{"compound": "Sn2BeMgAs4", "space_group": "I-4, tetragonal", "method": "DFT-HSE06", "calculated band gap [eV]": 1.25}
{"compound": "TaNb3AsSb3", "space_group": "Pmm2", "method": "DFT-r2SCAN", "volume [Å³ per atom]": 20.4}
{"compound": "Sn6SSe4Te", "space_group": "P3m1, trigonal", "method": "DFT-PBEsol", "density [g/cm³]": 6.192, "mean distance to the nearest neighbour [Å]": 2.961, "lattice constant a [Å]": 4.221, "lattice constant c [Å]": 20.64, "mean distance from the Sn site to its first shell of neighbours [Å]": 2.971}
{"compound": "cubic Na3PSe4", "space_group": "I-43m", "method": "DFT-r2SCAN", "volume [Å³ per atom]": 24.3}
{"compound": "Sn2CuAuPt4", "space_group": "Amm2, orthorhombic", "method": "DFT-r2SCAN", "density of states within about 0.2 eV of the Fermi level [states/eV per atom]": 0.337}
{"compound": "Pd2MgAs", "space_group": "Fm-3m, cubic", "method": "DFT-r2SCAN", "formation energy [eV per atom]": -0.49}
{"compound": "Cd9Li", "space_group": "P4/mmm", "method": "DFT-PBEsol", "density of states within about 0.2 eV of the Fermi level [states/eV per atom]": 0.331, "elastic constant C11 [GPa]": 61.03, "elastic constant C12 [GPa]": 54.90, "elastic constant C13 [GPa]": 46.71, "elastic constant C33 [GPa]": 42.48, "elastic constant C44 [GPa]": -14.08}
{"compound": "AgLi3Ba4Sb4", "space_group": "Imm2, orthorhombic", "method": "DFT (LDA)", "remark": "doubtful: it includes the strain energy of another functional's geometry", "formation energy [eV per atom]": -0.93}